Computed values

[DD-PBE0 on HSE06 geometries] sinoite (Si2N2O), complex formed by antisite oxygen on the nitrogen sublattice and substitutional boron on the silicon site, charge -1, spin 1/2, about C1 symmetry, nucleus: Si with 1 O at 1.61 Å and 3 N at 1.73 to 1.74 Å, 2.74 Å from the atom with the most spin (remark: this charge is never the stable one; the isotropic part lacks core polarization): ²⁹Si isotropic hyperfine coupling constant = -20.4 MHz, anisotropic part b of the silicon-29 hyperfine interaction (where A∥ = a + 2b) = -0.90 MHz
[r2SCAN on HSE06 geometries] beta-Si3N4 in No. 176, complex formed by substitutional phosphorus on the silicon site and substitutional hafnium on the silicon site, charge 0, spin 1/2, about C1 symmetry, nucleus: Si with 4 N at 1.72 to 1.78 Å, 2.88 Å from the atom with the most spin (remark: this charge is never the stable one; the isotropic part lacks core polarization): ²⁹Si isotropic hyperfine coupling constant = -14.9 MHz, anisotropic part b of the silicon-29 hyperfine interaction (where A∥ = a + 2b) = -10.8 MHz
[r2SCAN on HSE06 geometries] 4H-SiC in No. 186, complex formed by substitutional titanium on the silicon site and substitutional sulfur on the carbon site, 4H polytype, charge +1, spin 1/2, on the quasi-cubic site of C and the quasi-cubic site of Si, about Cs symmetry, nucleus: Si with 4 C at 1.84 to 1.94 Å, 2.7 Å from the atom with the most spin, mean of 2 alike (remark: not fully relaxed; the isotropic part lacks core polarization): ²⁹Si isotropic hyperfine coupling constant = -21.7 MHz, anisotropic part b of the silicon-29 hyperfine interaction (where A∥ = a + 2b) = -1.15 MHz
[DD-PBE0 on HSE06 geometries] alpha-quartz SiO2, complex formed by substitutional tin on the silicon site and substitutional aluminum on the silicon site, charge 0, spin 1/2, about C1 symmetry, nucleus: Si with 4 O at 1.60 to 1.62 Å, 4.62 Å from the atom with the most spin (remark: HSE06, which gave the structure, may spread the hole too far; the isotropic part lacks core polarization): ²⁹Si isotropic hyperfine coupling constant = 0.65 MHz, anisotropic part b of the silicon-29 hyperfine interaction (where A∥ = a + 2b) = -0.12 MHz
[DD-PBE0 on HSE06 geometries] diamond cubic Si in Fd-3m, Al on Si's site next to Se on Si's site, charge 0, spin 1/2, about C3v symmetry, nucleus: Si with 3 Si at 2.34 Å and 1 Se at 2.50 Å, with the most spin, mean of 3 alike (remark: probably depends on the cell's size; the isotropic part lacks core polarization): ²⁹Si isotropic hyperfine coupling constant = -24.2 MHz, anisotropic part b of the silicon-29 hyperfine interaction (where A∥ = a + 2b) = -12.1 MHz
[r2SCAN on HSE06 geometries] zinc-blende SiGe in No. 216, complex formed by a silicon monovacancy and substitutional tin on the germanium site, an ordered alloy, charge +1, spin 1/2, about Cs symmetry, nucleus: Si with 4 Ge at 2.39 to 2.42 Å, 6.01 Å from the atom with the most spin, mean of 2 alike (remark: sensitive to the k-mesh; the isotropic part lacks core polarization): ²⁹Si isotropic hyperfine coupling constant = -5.96 MHz, anisotropic part b of the silicon-29 hyperfine interaction (where A∥ = a + 2b) = -3.13 MHz
[DD-PBE0 on HSE06 geometries] diamond (C), silicon–vacancy pair, charge -1, spin 1/2, about C2h symmetry, nucleus: Si with 6 C at 1.95 to 1.98 Å, part of the defect, 1.98 Å from the atom with the most spin (remark: the isotropic part lacks core polarization): ²⁹Si isotropic hyperfine coupling constant = 73.0 MHz, anisotropic part b of the silicon-29 hyperfine interaction (where A∥ = a + 2b) = -2.36 MHz